Calculated properties

ScAsO4 (#125) was studied in r2SCAN, where its E_f equals -2.4 eV per atom.
Within r2SCAN+rVV10, InAu2BSe4 (#23) is found to have an E_f of -0.2 eV per atom.
copper oxide (Cu3O4) (#223) was studied in PBE, where its E_f equals -0.4 eV per atom.
intermetallic CoAuGa3 (#129) was studied in r2SCAN, where its E_f equals -0.2 eV per atom.